m-HfO2 (110) slab in vacuum (P21/c, 8 cation layers), 3 H2O adsorbed on each surface per 38 Å² cell | r²SCAN+rVV10 (remark: not checked against measurements; sensitive to the arrangement of H; the k-mesh can miss a band edge) | ionisation energy (mean of both faces): 6.16 eV | electron affinity (mean of both faces): 1.40 eV | computed band gap (counting any surface states): 4.75 eV
unsupported 4-cation-layer (111) slab cleaved from ferroelectric o-ZrO2 (Pca21), polar direction c, 46 Å² surface cell with 1 F⁻ attached to the positive face and 1 O exchanged for F on the negative face | r²SCAN+rVV10 (remark: not checked against measurements; the k-mesh can miss a band edge) | ionisation energy (polarization's positive face): 7.33 eV | ionisation energy (polarization's negative face): 7.02 eV | electron affinity (polarization's positive face): 3.07 eV | electron affinity (polarization's negative face): 2.76 eV | computed band gap (counting any surface states): 4.26 eV
m-Hf0.5Zr0.5O2 (111) slab in vacuum (P21/c, 5 cation layers), alternating Hf/Zr layers, coverage of 3 NH3 per 49 Å² surface cell on each side | one-shot HSE06 on r²SCAN+rVV10 orbitals and geometries (remark: not checked against measurements; sensitive to the arrangement of H; the k-mesh can miss a band edge) | ionisation energy (face with the higher vacuum level): 5.40 eV | ionisation energy (face with the lower vacuum level): 4.81 eV | electron affinity (face with the higher vacuum level): 1.26 eV | electron affinity (face with the lower vacuum level): 0.67 eV | computed band gap (counting any surface states): 4.14 eV